DFT results

1. hydroxylated rutile SnO2(110) with terminal OH groups at 4.7 per nm² and bridging OH groups at 4.7 per nm², adsorbed product of the step OH* + EtOH → OEt* + H2O, adsorbed at an areal density of 0.78/nm²: r2SCAN on r2SCAN+rVV10 geometries (remark: the product may have lower forms) ΔE_vac (adsorbate-covered minus adsorbate-free surface) -0.13 eV
2. α-cristobalite SiO2(101) with 4.9 NH2 per nm², reacted HBr (split into Br (with no bond to the surface) and H (on N)), coverage 0.61 per nm²: r2SCAN on r2SCAN+rVV10 geometries (remark: one of several forms of this termination; the surface is metastable, as it has a lower form; other products may be lower) ΔE_vac (adsorbate-covered minus adsorbate-free surface) 1.16 eV
3. hydroxylated wz-ZnO(0001) (5.6 μ-OH nm⁻²), adsorbed product of the step O-H* + InCp → O-In* + CpH, adsorbed at an areal density of 0.92/nm²: r2SCAN on r2SCAN+rVV10 geometries (remark: the slab has an unscreened polarization field; the product may have lower forms) ΔE_vac (adsorbate-covered minus adsorbate-free surface) 0.82 eV
4. hydroxylated α-Al2O3(0001) (15.3 bridging OH/nm²), adsorbed product of the step O-H* + O-WF5* → (O)2WF4* + HF (earlier: WF6 binds at O-H and loses F as HF), adsorbed at an areal density of 0.73/nm²: r2SCAN on r2SCAN+rVV10 geometries (remark: the product may have lower forms) ΔE_vac (adsorbate-covered minus adsorbate-free surface) 1.23 eV